Calculated properties

Crystal; Symmetry; System; Method; Result
Cu2Ce2Mg; P4/mbm; -; r2SCAN; "density of states within about 0.4 eV of the Fermi level 1.280 states/eV per atom; spin polarisation near the Fermi level 40.28 %; largest spin moment on one atom 0.846 μB"
Sn4Zn3CuBa2; C222; -; r2SCAN+SOC; density of states within about 0.4 eV of the Fermi level 0.311 states/eV per atom
Al2Zn2Ce; I4/mmm; -; r2SCAN; "density of states within about 0.4 eV of the Fermi level 0.533 states/eV per atom; spin polarisation near the Fermi level 42.55 %; largest spin moment on one atom 0.944 μB"
RhCo7; P-6m2; -; r2SCAN; "density of states within about 0.4 eV of the Fermi level 0.846 states/eV per atom; spin polarisation near the Fermi level -64.20 %; largest spin moment on one atom 1.935 μB"
ordered TiPtSe2.5Te1.5; P3m1; Te-site Bi (BiTe) (site 2 of 3), site fraction 1/9; r2SCAN+D3(BJ); "density of states within about 0.4 eV of the Fermi level 0.443 states/eV per atom; spin polarisation near the Fermi level 12.78 %; net spin moment of the cell 0.509 μB; largest spin moment on one atom 0.186 μB"
CdAg2Cu3; Cmmm; -; r2SCAN; density of states within about 0.4 eV of the Fermi level 0.274 states/eV per atom
Sn2Si9C; P3m1; -; r2SCAN+SOC; density of states within about 0.4 eV of the Fermi level 0.152 states/eV per atom
ZnSnGe2O6; R3; neutral F interstitial (F_{i}), 40-atom supercell; r2SCAN-L; density of states within about 0.4 eV of the Fermi level 0.045 states/eV per atom